First-principles data

BaCuPS4 [I-4]
functional: DFT-r2SCAN
formation energy: -0.99 eV per atom

SrSiO3 [Pm-3m], Nb substituting for Si, 12.5% Nb
functional: DFT-HSE06
theoretical widest gap near the Fermi level: 2.707 eV
theoretical gap between filled and empty levels: 1.603 eV
net spin moment of the cell: 1 μB
largest spin moment on one atom: 0.751 μB

TiCuAl [P-6m2], (11-20) surface plane, 10.5 Å film
functional: DFT-PBEsol
density of states within about 0.2 eV of the Fermi level: 0.992 states/eV per atom

Cs2MnSnTe4 [Fddd], (001) surface, 12.7 Å film
functional: DFT-r2SCAN
net magnetic moment: 0.62 μB per atom